First-principles data

We ran r²SCAN on Ge7Si4C in Cm, No. 8 and found that its lattice constant a is 14.24 Å, its lattice constant b is 3.813 Å and its lattice constant c is 9.135 Å.

When the (10-11) surface plane of Ag3Ga2 in R-3, No. 148 (film 12.0 angstroms in thickness) is calculated with r²SCAN (remark: doubtful: the cells may differ in a second way, such as a distortion that only some of them made, so their differences needn't come from the stated change), the surface energy is 0.51 J/m².

When Hg on the Ga site in D03 Fe3Ga in Fm-3m, No. 225 (dopant: Hg, 12.5%) is calculated with PBEsol (remark: doubtful: the average over energy may be far from the value at the Fermi level itself, and can even change the other way), the density of states within about 0.4 eV of the Fermi level is 0.992 states/eV per atom and the spin polarisation near the Fermi level is -29.05 %.

When Zr4Ti4Cu3Ag in Cm, No. 8 is calculated with r²SCAN, the density is 6.663 g/cm³, the mean distance to the nearest neighbour is 2.747 Å, the lattice constant a is 8.779 Å, the lattice constant b is 8.759 Å, the lattice constant c is 5.957 Å and the β of the conventional cell is 111.5 °.